formula & method & remark & result \\
\hline
interface of β-Al0.5In0.25Ga1.25O3 with β-Ga0.75Al1.25O3, strained to β-Al0.25Ga1.75O3 (001) & a dielectric-dependent hybrid + SOC & - & CBO (second layer − the first layer) 0.915 eV; calculated band gap E_g of the first layer 5.204 eV; calculated band gap E_g of the second layer 6.407 eV \\
interface of SrSn0.5Hf0.5O3 with PbZrO3, strained to SrSn0.5Hf0.5O3 (001) & a dielectric-dependent hybrid + SOC & this method failed a lab check: barrier for electrons & CBO (second layer − the first layer) -1.802 eV \\
AlAs0.25P0.75/In0.375Al0.625P on GaAs(001) & HSE06 + SOC & - & CBO (second layer − the first layer) 0.256 eV; VBO (first layer − the second layer) 0.015 eV; calculated band gap E_g of the first layer 1.870 eV; calculated band gap E_g of the second layer 2.141 eV \\
interface of LaLu0.75Al0.25O3 with LaY0.5Al0.5O3, strained to LaY0.5Al0.5O3 (001) & a dielectric-dependent hybrid + SOC & this method failed a lab check: barrier for electrons & CBO (second layer − the first layer) -0.170 eV \\
interface of Si with Ge0.125Si0.875, strained to Si0.25Ge0.75 (001) & HSE06 + SOC & - & CBO (second layer − the first layer) 0.097 eV; VBO (first layer − the second layer) -0.063 eV; calculated band gap E_g of the first layer 0.627 eV; calculated band gap E_g of the second layer 0.662 eV \\
interface of Ag0.5Na0.5SbO3 with LaAlO3, strained to LaAlO3 (001) & a dielectric-dependent hybrid + SOC & this method failed a lab check: barrier for electrons & CBO (second layer − the first layer) 3.224 eV \\
ZnTe/CdS0.875Te0.125 on ZnTe(001) & HSE06 + SOC & - & CBO (second layer − the first layer) -1.232 eV; VBO (first layer − the second layer) 0.809 eV; calculated band gap E_g of the first layer 1.989 eV; calculated band gap E_g of the second layer 1.566 eV \\
interface of LaIn0.75Al0.25O3 with KNbO3, strained to LaIn0.75Al0.25O3 (001) & a dielectric-dependent hybrid + SOC & this method failed a lab check: barrier for electrons & CBO (second layer − the first layer) -2.377 eV \\